First-principles data

According to LDA, WS2 (space group P63/mmc) (+1% biaxial strain in the (0001) plane) has an energy relative to the unstrained cell of 3.260 meV/atom and a mean in-plane stress, positive in tension of 3.034 GPa.